## fully H-covered Ge(111) (one terminal H per top Ge)
r²SCAN ΔSCF on r²SCAN+rVV10 geometries results
remark: a 3p hole stands in for the 3d one
Ge 3d5/2 binding energy (interior line, about 4 Å deep, referenced to the vacuum level, calibrated to one measured line): 33.76 eV